formula & system & theory & remark & result \\
\hline
2×2 Ga adatom structure of clean GaN(0001) & reaction GeH4(g) → GeH3* + H* (dissociative adsorption; GeH3 goes to the Ga rest atom and H to the Ga adatom) at an adatom and the nearest rest atom (bare Ga and bare Ga), 1.05 nm² cell & r2SCAN+rVV10 & - & Bader atomic charge Q(Ge) of the reacting atom in the transition-state structure 0.99 e; Bader atomic charge Q(H) of the reacting atom in the transition-state structure -0.24 e \\
(101) surface of α-cristobalite SiO2 with a single-silanol density of 4.9 nm⁻² & etch step (*O)3Ge(OH) + HF(g) → (*O)3GeF + H2O(g) (HF replacing OH; Ge in place of the reacting Si atom), 1.63 nm² cell & r2SCAN+rVV10 & charges from the smooth valence density & atoms-in-molecules charge on the reacting germanium atom in the transition structure 2.58 e; atoms-in-molecules charge on the reacting oxygen atom in the transition structure -1.31 e; atoms-in-molecules charge on the reacting fluorine atom in the transition structure -0.74 e; atoms-in-molecules charge on the reacting hydrogen atom in the transition structure 0.70 e \\
β-Si3N4(0001) with 6.0 NH2 and 6.0 NH per nm² & etch step (*N)2(*NH)GeF + HF(g) + H2O(g) → (*N)2GeF2···*NH2 + H2O(g) (HF adding across the Ge-N back bond (to *NH), with H2O as the proton's relay; Ge in place of the reacting Si atom), 1.50 nm² cell & r2SCAN+rVV10 & charges from the smooth valence density & atoms-in-molecules charge on the reacting germanium atom in the transition structure 2.27 e; atoms-in-molecules charge on the reacting nitrogen atom in the transition structure -1.68 e; atoms-in-molecules charge on the reacting fluorine atom in the transition structure -0.82 e; atoms-in-molecules charge on the reacting oxygen atom in the transition structure -1.31 e \\